Computed values

formula & symmetry & case & functional & remark & result \\
\hline
MgMnW2O8 & P2, #3 & UUD spin structure & TASK & - & net magnetization 0.14 μ_B/atom \\
Mg2SnBeSe4 & C2/m & - & MS1 & - & hole conductivity effective mass (directional harmonic mean) 0.433 mₑ \\
CdI2 & - & two-dimensional crystal & BLYP & - & enthalpy of formation -0.64 eV atom⁻¹ \\
NiGeO3 & R-3, #148 & ordered, space group R-3, 62% unlike pairs & vdW-DF-C09 & not the ground state & largest local spin magnetic moment μ_spin 1.541 μ_B \\
MgHg3S2Se2 & R3m, #160 & under biaxial strain of +2% in the (0001) plane & MS-B86bl & - & optical reflectance for 589 nm light 26.00 %; refractive index at 589 nm 2.872; imaginary part of the refractive index at 589 nm 0.730; refractive index at 193 nm 2.233; imaginary part of the refractive index at 193 nm 1.505 \\
TiSn4C5 & P3m1, #156 & - & PET-OMat-S (machine-learned potential) & - & volume per atom 15.8 A^3/atom \\
Al5SiS4 & I4/m & - & HSE06 hybrid DFT & doubtful: this method may have relaxed the cell to another structure than the given one & enthalpy of formation -0.51 eV atom⁻¹ \\
Ba4Hg2AsP3 & P1, #1 & ordered, space group P1, 44% unlike pairs & DFT (PBEsol) & doubtful: it relaxed to a cell whose proportions differ from the given one's by over 8% & volume per atom 29.8 A^3/atom \\
SrSi4O9 & C2, #5 & - & DFT (PBEsol) & - & volume per atom 10.9 A^3/atom \\
Ni2Cu3Pt3Al2 & Pm, #6 & at the lattice parameters of Ni2Cu3Ag3Al2 & DFT (PBEsol) & - & N(E) within ~0.2 eV of E_F 0.800 states/eV per atom; near-E_F spin polarization -33.57 %; largest local spin magnetic moment μ_spin 0.405 μ_B \\
Sr3Ge2O7 & I4/mmm, #139 & +3% uniaxial deformation along [110] & rigid-ion Morse (force field) & - & strain energy per atom 7.714 meV per atom; axial stress under uniaxial loading (tensile positive) 6.484 GPa \\
PS3F & Pc & - & r²SCANh & - & computed bandgap 3.18 eV \\
BaSrZr3O8 & Cm & - & r2SCAN meta-GGA & - & volume per atom 16.0 A^3/atom \\
NbCu2Al & Fm-3m & - & HSE06 hybrid DFT & - & N(E) within ~0.2 eV of E_F 0.450 states/eV per atom; Fermi-surface average of v_F 4.471 10⁵ m/s \\
CSe2 & R-3c, #167 & P = 1 GPa & GW (G0W0 from r²SCAN) & - & computed bandgap 3.97 eV \\
C6H2F2N2O & P2_12_12_1, #19 & - & rVV10 & - & computed minimum direct band gap 2.168 eV \\